First-principles data

When a (100) slab of BaAl₂S₄ (P4/nbm) (film 11.5 angstroms in thickness) is calculated with HISS+SOC, the electron affinity is 2.35 eV.

We ran HSE on a (100) slab of In₄GaAs₂Sb₃ (Imm2) (film 4.4 angstroms in thickness) and found that its electron affinity is 3.69 eV.

When a two-dimensional structure of WMoS₄ (Pc) (2 layers thick) is calculated with rev-vdW-DF2 (remark: doubtful), the electron affinity is 4.25 eV.

When a (101̄1) slab of KNbO₃ (R3̄) (film 9.1 angstroms in thickness) is calculated with MS0, the electron affinity is 1.65 eV.